Task: estimate the ωB97M-V//PBE0-D3(BJ) result for the gas-phase reaction SiF3(OEt) → SiF3 + OEt (remark: not checked against measurements).
Answer: bond dissociation enthalpy at 298 K 524.2 kJ/mol, Gibbs energy of reaction at 298 K and 1 bar 469 kJ/mol, Gibbs energy of reaction at 500 K and 1 bar 430 kJ/mol and Gibbs energy of reaction at 700 K and 1 bar 390 kJ/mol

Task: estimate the ωB97M(2)//PBE0-D3(BJ) result for the gas-phase reaction FeCl3 → FeCl2 + Cl.
Answer: bond dissociation enthalpy at 298 K 226.5 kJ/mol